{"formula": "OH-terminated α-cristobalite SiO₂(101) bearing 4.9 single Si–OH groups per square nanometer", "case": "Ga atom (bonded to 4 Cl) of intact adsorbed Ga2Cl6, adsorbate coverage of 0.61 per nm²", "xc": "PBEsol ΔSCF on r2SCAN+rVV10 geometries", "remark": "its lab check passed, but had no case like this; partly dissociated, with a bond stretched by over 18%; its calibration, in a metal, may not carry over", "core-level Ga 2p3/2 binding energy (from the vacuum level of the adsorbate-free surface, calibrated to one measured line) [eV]": 1124.50}
{"formula": "GaAs(110) (clean surface)", "case": "surface Ga atom (bonded to 3 As, and to Cl of the adsorbate; 0.4 Å below the adsorbate-free surface's top heavy atom) beside intact adsorbed AlMe2Cl, adsorbate coverage of 0.74 per nm²", "xc": "HSE06 ΔSCF on r2SCAN+rVV10 geometries", "remark": "its lab check passed, but had no case like this; its calibration, in a metal, may not carry over", "core-level Ga 2p3/2 binding energy (from the vacuum level of the adsorbate-free surface, calibrated to one measured line) [eV]": 1121.98}